Calculated properties

- bare Ru(0001) surface, tricarbonyl(trimethylenemethane)ruthenium adsorbed on a full inhibitor layer of butanal (bound by butanal → C4H7O* + ½ H2; 3.8 per nm²), supercell area of 1.57 nm²: optB88-vdW//r2SCAN+rVV10 (remark: not checked against measurements) energy of molecular adsorption, with negative values meaning bound -0.73 eV
- bare Mo(110), Mo(CO)6 adsorbed on a full inhibitor layer of hexafluoroacetylacetone (enol) (bound by Hhfac → C5HO2F6* + ½ H2; 2.6 per nm²), less one molecule per cell,, 1.54 nm² cell: rev-vdW-DF2//r2SCAN+rVV10 (remark: not checked against measurements) energy of molecular adsorption, with negative values meaning bound -0.75 eV
- amorphous Al₂O₃ film surface with an areal OH density of 7.2/nm², ethanol adsorbed, supercell area of 1.11 nm²: ωB97M-V//r2SCAN+rVV10 (remark: not checked against measurements; one patch of a glass that a learned potential made; the slab has a lower form) energy of molecular adsorption, with negative values meaning bound -1.19 eV
- bare TiN(100), (2,4-dimethylpentadienyl)(ethylcyclopentadienyl)ruthenium adsorbed on a full inhibitor layer of bis(dimethylamino)dimethylsilane (bound by SiMe2(NMe2)2 → SiC4H12N* + C2H6N*; 1.1 per nm²), 1.78 nm² cell: r2SCAN+rVV10 (remark: not checked against measurements; its electronic state is in doubt) energy of molecular adsorption, with negative values meaning bound -0.74 eV
- SiOCH, modeled as methylated amorphous SiO₂ with 2.8 Si-CH₃ and 1.4 OH per nm², (ethylcyclopentadienyl)(pyrrolyl)ruthenium adsorbed on a full inhibitor layer of acetic acid (bound by AcOH + OH* → C2H3O2* + H2O; 0.7 per nm²), supercell area of 1.45 nm²: rev-vdW-DF2//r2SCAN+rVV10 (remark: not checked against measurements; one patch of a glass that a learned potential made; the slab may have a lower form) energy of molecular adsorption, with negative values meaning bound -0.59 eV
- β-Si3N4(0001) with 6.0 OH and 6.0 NH per nm², trimethoxy(propyl)silane adsorbed, 1.50 nm² cell: ωB97M-V//r2SCAN+rVV10 (remark: not checked against measurements; the slab has a lower form) energy of molecular adsorption, with negative values meaning bound -1.13 eV
- bare W(110) surface, MoO2Cl2 adsorbed on a full inhibitor layer of pyridine (bound by pyridine → C5H4N* + ½ H2; 4.7 per nm²), less one molecule per cell,, supercell area of 1.48 nm²: rev-vdW-DF2//r2SCAN+rVV10 (remark: not checked against measurements; it binds more strongly between the inhibitors; the adsorbed precursor has a lower state, perhaps behind a barrier; the inhibitors move aside, over an unknown barrier) energy of molecular adsorption, with negative values meaning bound -2.27 eV
- amorphous Ta₂O₅ film surface with an areal OH density of 4.7/nm², bis(ethylcyclopentadienyl)ruthenium adsorbed on a full inhibitor layer of trimethoxy(propyl)silane (bound by Si(nPr)(OMe)3 + H* → SiC5H13O2* + CH4O; 1.6 per nm²), less one molecule per cell,, supercell area of 1.27 nm²: rev-vdW-DF2//r2SCAN+rVV10 (remark: not checked against measurements; one patch of a glass that a learned potential made; the slab has a lower form) energy of molecular adsorption, with negative values meaning bound -1.01 eV
- bare Cu(111) surface, bis(cyclopentadienyl)cobalt adsorbed on a full inhibitor layer of acetylacetone (enol) (bound by Hacac → C5H7O2* + ½ H2; 2.7 per nm²), supercell area of 1.48 nm²: r2SCAN+rVV10 (remark: not checked against measurements; the inhibitors move aside, over an unknown barrier) energy of molecular adsorption, with negative values meaning bound -0.72 eV
- hydroxylated monoclinic ZrO2(-111), with 4.5 bridging OH per nm², tricarbonyl(trimethylenemethane)ruthenium adsorbed on a full inhibitor layer of bis(dimethylamino)dimethylsilane (bound by SiMe2(NMe2)2 + H* → SiC4H12N* + C2H7N; 2.3 per nm²), 1.33 nm² cell: rev-vdW-DF2//r2SCAN+rVV10 (remark: not checked against measurements; the reference layer relaxed to a lower form) energy of molecular adsorption, with negative values meaning bound -0.32 eV
- Si(110) surface with each topmost Si atom capped by one hydrogen atom, BCl3 adsorbed, supercell area of 1.25 nm²: HSE06-D3(BJ)//r2SCAN+rVV10 (remark: not checked against measurements) energy of molecular adsorption, with negative values meaning bound -0.36 eV
- bare Co(0001) surface, ethanol adsorbed, supercell area of 0.84 nm²: r2SCAN+rVV10 energy of molecular adsorption, with negative values meaning bound -0.78 eV
- native oxide of tungsten, modeled as amorphous WO₃ with 4.1 OH per nm², HfCl4 adsorbed on a full inhibitor layer of (dimethylamino)trimethylsilane (bound by SiMe3(NMe2) + H* → SiC3H9* + C2H7N; 2.7 per nm²), supercell area of 1.46 nm²: ωB97M-V//r2SCAN+rVV10 (remark: not checked against measurements; one patch of a glass that a learned potential made) energy of molecular adsorption, with negative values meaning bound -0.48 eV
- amorphous TiO₂ film surface with an areal OH density of 4.1/nm², TiCl4 adsorbed, supercell area of 1.46 nm²: optB88-vdW//r2SCAN+rVV10 (remark: not checked against measurements; one patch of a glass that a learned potential made; the adsorbed molecule has a nearly broken bond) energy of molecular adsorption, with negative values meaning bound -1.43 eV
- amorphous MoO₃ with 4.1 OH/nm² (model of the native oxide on Mo), tricarbonyl(trimethylenemethane)ruthenium adsorbed on a full inhibitor layer of 3-hexyne (bound by hexyne + H* → C6H11*; 2.7 per nm²), less one molecule per cell,, supercell area of 1.46 nm²: rev-vdW-DF2//r2SCAN+rVV10 (remark: not checked against measurements; one patch of a glass that a learned potential made) energy of molecular adsorption, with negative values meaning bound -0.71 eV